Q: What does BEEF-vdW on rescaled rev-vdW-DF2 geometries give for O in place of one Cu atom 1.0 Å below the Al-terminated θ-CuAl2(001) surface (O relaxes off the site) (remark: the same calculation in rev-vdW-DF2 missed its lab check on pure metals; reference state: metastable, as the impurity lies lower away from the site)?
A: The segregation energy (from the like site 3.5 Å deep, negative if this site is favored) is -1.39 eV.

Q: What does r2SCAN+rVV10 give for polar orthorhombic HfO2 (S.G. 29, Pca21), 6.25% O site vacancies, uncompensated (Hf32O60 cell at zero stress, coherent polarization reversal along the Pbcm pathway, O ions moving across the cation planes) (remark: this method missed its lab check; real films switch at far lower fields)?
A: The intrinsic coercive field from the path's steepest slope (forward) is 13.5 MV/cm and the intrinsic coercive field from the path's steepest slope (backward) is 13.4 MV/cm.

Task: estimate the scalar-relativistic MP2 result for an isolated neutral B–In atom pair (lowest-energy state found, with respect to the isolated atoms) (remark: not checked against measurements).
Answer: interaction energy (1.5 Å apart) 4.325 eV, interaction energy (1.6 Å apart) 2.506 eV, interaction energy (1.8 Å apart) 0.015 eV and interaction energy (2 Å apart) -0.947 eV

Task: estimate the PBE0-D3(BJ)/SMD//B3LYP-D4 with 12 explicit outer waters result for the aqueous equilibrium [Zn(SO4)(H2O)5] + SO4²⁻ ⇌ [Zn(SO4)2(H2O)4]²⁻ + H2O (ligand, in any protonation state: sulfate) (remark: the same calculation in ωB97M-V/SMD missed its lab check; the method's mean absolute error on like measurements is 2.2 log units).
Answer: log10 of the binding constant at 25 °C 2.0

Task: estimate the BEEF-vdW on rescaled rev-vdW-DF2 geometries result for substitutional Ta at a top-layer Si site of Co/Si-terminated CoSi(100) (remark: the same calculation in rev-vdW-DF2 missed its lab check on pure metals).
Answer: segregation energy (from the like site 4.4 Å deep, negative if this site is favored) -0.12 eV

Task: estimate the optB88-vdW//rev-vdW-DF2 result for Si3H8 on Si-terminated NiSi2(111) (remark: the same calculation in rev-vdW-DF2 missed its lab check).
Answer: adsorption energy (negative if bound) -0.64 eV and formation energy (against SiH4(g) and H2(g)) -0.44 eV

Task: estimate the r2SCAN result for an In atom (bonded to 5 O; 3.21 Å from the defect) at an O vacancy holding one H (charge -1; as H on metal; the missing O was bonded to 1 In and 2 Zn; nearest metals Zn at 1.8 Å, Zn at 2.0 Å, In at 2.2 Å, In at 3.2 Å and Zn at 3.3 Å) in amorphous oxide of In and Zn in the atomic ratio 1:2 (remark: such values missed their lab check, which had only other elements; a learned potential made the glass; it may ionize in a larger cell; metals trap two of the electrons, and in HSE06 such forms are almost never as stable as charge +1).
Answer: quadrupole coupling C_Q of ¹¹⁵In 316 MHz and field-gradient asymmetry η 0.31

Q: What does LAK with a full core hole on r2SCAN geometries give for an O atom (neighbours Zn at 2.06 Å (which has 4 O), In at 2.09 Å (4 O), In at 2.12 Å (5 O); 2.04 Å from the defect) at an O vacancy (charge +2; the missing O was bonded to 4 In; nearest metals In at 1.8 Å, In at 2.2 Å, In at 2.2 Å, In at 2.8 Å and In at 3.6 Å) in non-crystalline In–Ga–Zn oxide with [In]:[Ga]:[Zn] = 5:1:6 (broadened by 1 eV, energy scale aligned to the experimental peak of ZnO) (remark: not checked against measurements; a learned potential made the glass; includes a lasting rearrangement of the glass)?
A: The peak cross-section of the O K-edge absorption (1st of 3 peaks) is 0.93 Mb, the peak cross-section of the O K-edge absorption (2nd of 3 peaks) is 0.53 Mb and the peak cross-section of the O K-edge absorption (3rd of 3 peaks) is 0.54 Mb.

Q: What does rev-vdW-DF2 give for Ir(PF3) adsorbed on Al/Ir-terminated IrAl(110) (remark: this method missed its lab check)?
A: The formation energy (against Ir(s), HF(g), PH3(g) and H2(g)) is -1.72 eV.

Task: estimate the r2SCAN+rVV10//rev-vdW-DF2 result for CH3CHOH on the (111) surface of iridium precovered with 11.6 fluorine atoms per nm² (A = 1.03 nm²) (remark: the same calculation in rev-vdW-DF2 missed its lab check on clean surfaces).
Answer: formation energy (against CH4(g), H2O(g) and H2(g)) -0.27 eV and change in adsorption energy from the clean surface (positive if weaker) -1.38 eV

Q: What does r2SCAN ΔSCF on r2SCAN+rVV10 geometries give for an O atom (in C5H7O; bonded to C, and to Si of the surface) of reacted acetylacetone (enol) (split into C5H7O (on Si) and OH (on Si)) on unpassivated silicon (100) in the p(2×2) tilted-dimer structure (adsorption density 0.85 nm⁻²) (remark: other products may be lower; less sure, as electrons probably drifted into a level that the hole pulls down)?
A: The core-level O 1s binding energy (from the vacuum level of the adsorbate-free surface, calibrated to one measured line) is 537.77 eV.

Q: What does RPBE give for off-center Cl on Cu's site in CuAl (C2/m) (the 4i Cu site whose nearest neighbor is Al at 2.38 Å, cell with β = 125°) (remark: not checked against measurements; a host atom left its site as it relaxed)?
A: The formation energy relative to that of Cl's most stable site (extreme Cu-rich limit, where a native defect costs no energy) is 0.14 eV, the formation energy relative to that of Cl's most stable site (extreme Al-rich limit, where a native defect costs no energy) is 0.00 eV and the formation energy relative to that of Cl's most stable site (chemical potentials midway between their two extremes) is 0.00 eV.

Task: estimate the HSE06 on r2SCAN+rVV10 geometries result for wurtzite GaN co-doped with Ca (16.7% of cation sites) and Hf (16.7% of cation sites) (fully relaxed, one Ga32Ca8Hf8N48 SQS, lowest unconstrained polarization switching pathway found for 48 f.u.) (remark: not checked against measurements).
Answer: switching barrier 62.5 meV per formula unit

Q: What does r2SCAN with HSE06 band edges + a hydrogenic model with r2SCAN's band mass give for a Sb dopant on an In site in c-diindium trioxide (8a site, CN = 6 (O), d_avg = 2.18 Å) (remark: the host's gap may be too narrow)?
A: The transition level above valence band (+2/+1) is 2.50 eV, the transition level below conduction band (+2/+1) is 0.10 eV, the transition level above valence band (+1/0) is 2.58 eV and the transition level below conduction band (+1/0) is 0.03 eV.

Task: estimate the DD-r2SCAN + one-dimensional multiphonon theory with HSE06 coupling result for the complex formed by a Si-site vacancy and a F dopant on a C site in 4H-carborundum (on the hexagonal site of C and the quasi-cubic site of Si, magnetic moment 0 μB at charge -1 and 1 μB at charge -2, metastable configuration at charge -2) (remark: a lower electronic state was found; from an extrapolated curve; such values missed their lab check badly, and real capture can be far faster).
Answer: direct multiphonon capture cross-section at 300 K (electron capture at charge -1) 4.4e-17 cm²

Task: estimate the HSE06-D3(BJ)//r2SCAN+rVV10 result for the reaction O-H* + HfCpCl3 → O-HfCl3* + CpH (HfCpCl3 = trichloro(cyclopentadienyl)hafnium) at a full inhibitor layer of (dimethylamino)trimethylsilane (bound by SiMe3(NMe2) + H* → SiC3H9* + C2H7N; 2.8 per nm²), less one molecule per cell, on a-SiO2 (4.1 OH/nm²) (supercell area of 1.45 nm²) (remark: not checked against measurements; one patch of a glass that a learned potential made; the slab has a lower form).
Answer: transition-state energy (relative to the separated reactants) 0.71 eV, activation barrier (from the adsorbed state) 1.58 eV, shift of the transition-state energy by the inhibitor (inhibited less uninhibited surface, each at its best site) 0.70 eV, reaction energy (from the separated reactants to the adsorbed products) -0.52 eV and reaction energy (from the separated reactants to the separated products) -0.02 eV